HSE06 (relaxed in HSE06) run on F on O's site in amorphous In-Ga-Zn oxide (In:Ga:Zn = 10:1:1), at an O site originally bonded to In at 2.09 Å, In at 2.15 Å, In at 2.18 Å, Fermi level at the conduction band minimum, against ½F2 and ½O2 (remark: a learned potential made the glass; not checked against measurements; one site in one model) finished: E^f (q = +1) = -1.39 eV
PBEsol on rescaled r²SCAN geometries (VASP) run on cubic gallium(III) phosphide (F-43m, No. 216), In_Ga at the ISF on the (111) plane, defect charge 0, its bulk site taken as zero (remark: not checked against measurements) finished: site energy at 0.4 Å from the fault center toward the cation face (hexagonal stacking) = -0.034 eV, E_site (hexagonal stacking, 2.8 Å from the fault midplane toward the anion face) = -0.022 eV
ωB97M-V//r²SCAN+rVV10 run on a-TiO₂ with an OH site density of 4.1 sites/nm², reaction [C4H9S]* + Ru(tmm)(CO)3 → [C4H9S]Ru(tmm)(CO)2* + CO (Ru(tmm)(CO)3 = tricarbonyl(trimethylenemethane)ruthenium) at a full inhibitor layer of butanethiol (bound by BuSH + OH* → C4H9S* + H2O; 2.7 per nm²), less one molecule per cell,, surface cell area 1.46 nm² (remark: not checked against measurements; from a constrained structure, not a true saddle; one patch of a glass that a learned potential made) finished: transition-state energy relative to the separated reactants = 0.39 eV, activation barrier from the adsorbed state = 1.07 eV
LDA run on tetragonal P42/nmc HfO₂ with Ba substituting 3.12% of the cation sites and charge-compensating vacancies on 1.56% of the O sites, zero pressure, one Hf₃₁BaO₆₃ SQS (remark: the same calculation in r2SCAN+rVV10 missed its lab check; the tetragonal cell is distorted, and is tetragonal only on average) finished: relative energy (polar Pca2_1 phase = 0) = 43.8 meV per formula unit
r²SCAN+rVV10 on r²SCAN geometries run on an extra K atom in amorphous Al2O3, Fermi level at mid-gap (remark: not checked against measurements; a learned potential made the glass) finished: stable charge state q = 1 e
rev-vdW-DF2 on r²SCAN+rVV10 geometries run on a-SiOₓ (x = 1.5, Si₄₄O₆₆ model), one H2 molecule, at the minimum-energy site of one simulation cell, centre 3.05 Å from the closest atom of the guest-free glass, closest contact H···O = 2.89 Å (remark: not checked against measurements; the glass is a bond-switching model) finished: solution energy (relative to the free gas, negative if bound) = -0.14 eV
LAK on r²SCAN geometries run on indium zinc oxide (amorphous, 1 In per 5 Zn), O atom (bonded to 4 Zn at 1.92 to 2.03 Å), undefected host, quenched structure no. 2 (remark: such values missed their lab check; a learned potential made the glass) finished: nuclear quadrupole coupling constant C_Q of ¹⁷O = -2.20 MHz
r2SCAN run on non-crystalline InGaZnO₄, O atom (bonded to 1 In, 1 Ga and 2 Zn; 3.35 Å from the defect) at interstitial H (charge -1; as H on metal; nearest metals Zn at 1.7 Å, Ga at 1.8 Å, Zn at 2.7 Å, Ga at 2.9 Å and Zn at 3.0 Å) (remark: not checked against measurements; a learned potential made the glass; usually not the lowest form at this charge; without the cell's charged background, about 0.2 eV higher per unit of positive charge; with the core hole its sign may differ) finished: initial-state O 1s core-level shift (CLS) from the mean O binding energy in the defect-free film = 0.18 eV, defect-induced initial-state shift in the O 1s binding energy of the same atom = -0.05 eV
r²SCAN+rVV10 run on S substituting for Si at the coincidence interface of B20 CoSi(001) with two sheets of graphene, substituting on the most open Si site, one solute atom per 0.77 nm², matched at 4:15 surface cells, rotated by 15°, graphene strained by 0.8% and -3% (remark: not checked against measurements; an idealized interface, with no sites tried inside the graphene; may not be fully relaxed; the host has moments that may be an artifact; the interface was relaxed in a higher electronic state) finished: segregation energy relative to a substitutional site in bulk CoSi (negative = favorable segregation) = -2.37 eV
r²SCAN+rVV10 run on oxygen-deficient Ca-doped rutile TiO₂ (1 Ti-site Ca and 1 O vacancy in 8 f.u.), most stable ordering identified (Cm), optimized at zero stress, undistorted rutile axes labeled so that a ≤ b (remark: not checked against measurements) finished: lattice parameter along the a axis = 4.745 Å, length of lattice vector b = 4.745 Å, cell length c = 3.028 Å, volume per formula unit = 33.91 Å^3, maximum lattice angle deviation from 90° = 5.7 deg
ωB97M-V/SMD//B3LYP-D4 run on first transition state in the aqueous cleavage of the Si-C bond of Si(OH)3-CH2SiH3 (a cluster model of SiC or SiCO) by OH⁻, 4 further explicit waters, etchant at 1 mol/L, associative path; at this point: Si-O forms and H transfer finished: Wiberg bond order between the central Si and the leaving C = 0.77, intrinsic atomic orbital (IAO) charge on the Si center = 1.78 e, charge of the departing C atom in the intrinsic atomic orbital basis = -1.11 e, Wiberg bond order (WBO) of the forming silicon–oxygen bond = 0.23
DD-r²SCAN run on beta-Ga2O3 (C2/m), C on O's site, on the O site with 3 Ga neighbours at a mean 1.91 Å, net spin 0 μB at charge +4 and 1 μB at charge +3, in a metastable form at charge +4 (remark: it has rearranged away from the named sites; one charge is never the lowest (negative U); an unsure charge correction; such values missed their lab check) finished: 0 K emission peak width (FWHM) for capture of a CBM electron by the +4 charge state = 0.56 eV